Computed values

Ra2ZrS4 (space group I4/mmm, No. 139) by r²SCAN -> magnetization M 0.0 μ_B/atom
Zr4SiN2 (space group Cmcm), (130) surface by r²SCAN -> electron work function 3.5 eV
Y3GaO6 (space group Cmc21, No. 36), (100)-oriented surface by the study of adsorption in HSE06 (starting from r²SCAN's structures) -> F adsorption energy (HSE06) -0.10 eV
Ti2ZnN (space group P63/mmc, No. 194) by GGA-PBEsol -> bulk elastic modulus 153 GPa